When NaAgAu2Ti2O6 (Cmcm) is calculated with HSE06, the theoretical smallest valence-to-conduction band separation at the same k-point is 2.06 eV and the theoretical electronic band gap E<sub>g</sub> with SOC included is 1.77 eV.
When Na2Ba3Bi2Zn2Zr2O7 (I4/mmm) is calculated with HSE06, the theoretical smallest valence-to-conduction band separation at the same k-point is 0.65 eV.
When AgMnO4 (I41/a) is calculated with HSE06, the theoretical smallest valence-to-conduction band separation at the same k-point is 1.84 eV and the theoretical electronic band gap E<sub>g</sub> with SOC included is 1.36 eV.
When LuBeAlO<sub>4</sub> (No. 62) is calculated with HSE06, the theoretical smallest valence-to-conduction band separation at the same k-point is 6.66 eV.